α-cristobalite SiO₂(101) slab bearing 4.9 single silanols (≡Si-OH) per square nanometer of surface, band of the rock of CH3 bonded to O (6 modes per cell) at the reacting site after the step O-H* + Hf(OMe)4 → O-Hf(OMe)3* + MeOH, 1.6 nm² cell
functional: r2SCAN+rVV10
remark: not checked against measurements; the product may have lower forms
I_IR per cell (E ⊥ surface): 8.4 km/mol

β-Si₃N₄(0001) with 6.0 NH₂/nm² and 6.0 NH/nm², band of the bend of NH bonded to two Si (the lower in wavenumber of 2 such; one mode per cell) at the reacting site before the step N-H* + Hf(NEtMe)4 → N-Hf(NEtMe)3* + HNEtMe, 1.5 nm² cell
functional: r2SCAN+rVV10
remark: not checked against measurements
I_IR per cell (E ⊥ surface): 1.2 km/mol

Cl-covered Si(001)-2×1, band of the Si-Cl stretch of Cl bonded to Si (one mode per cell) at the reacting site before the step H(g) + Cl* → HCl(g) (at a surface Si atom), 2.4 nm² cell
functional: r2SCAN+rVV10
remark: not checked against measurements; this method's intensities are noisy on Si and Ge, and weak ones by twofold or more
I_IR per cell (E ⊥ surface): 13 km/mol